Simulation summary

formula & system & theory & distance from the Ru atom to its nearest neighbour, As (charge -2) [Å] & displacement of the Ru atom from the lattice site (charge -2) [Å] \\
\hline
CuAu-ordered GaAlAs2 & Ru_Al center, alloy with ordered site occupancies & DD-RSH-CAM & 2.44 & 0.01 \\